First-principles data

MoCuAl10 (space group #2), neutral aluminum vacancy (V_Al) (next to 10 Al, 1 Cu and 1 Mo), pure-element reservoirs, 36-atom supercell | HSE06 (remark: doubtful: it includes the strain energy of another functional's geometry) | formation energy: 0.25 eV
Y4NbN5 (space group #79) | PBEsol | elastic constant C33: 250.7 GPa | elastic constant C44: 124.2 GPa | Poisson's ratio (Hill average): 0.191 | longitudinal speed of sound in a polycrystal: 7.272 km/s | transverse speed of sound in a polycrystal: 4.496 km/s | elastic Debye temperature: 622.8 K
LiAgAl2Se4 (space group I-4) | vdW-DF-cx | mean electron effective mass: 0.19 m_e
HfCoPdIn (space group #216), substitutional nickel impurity at the palladium site (Ni_Pd), 1 in every 8 substituted | r2SCAN | density of states within about 0.4 eV of the Fermi level: 0.423 states/eV per atom | net spin moment of the cell: 12.48 μB | largest spin moment on one atom: 1.618 μB
TiRu4Ge3 (space group #139), (100) surface plane, 6.4 Å thick film | HSE06 | work function: 4.64 eV
Sn6Te4Se (space group C2) | PBEsol (remark: doubtful: the cell and its end members may not have kept one structure) | energy of mixing from Sn6Se5 and Sn6Te5 in the C2/m structure: 2.753 meV/atom
Sr2CaAu2 (space group #127), substitutional cadmium impurity at the calcium site (Cd_Ca), 1 in every 6 substituted | HSEsol | density of states within about 0.4 eV of the Fermi level: 0.495 states/eV per atom
ordered NiGe0.5Si0.5 (space group #11) | PBEsol (remark: without LO-TO splitting) | highest zone-center phonon frequency: 389 cm-1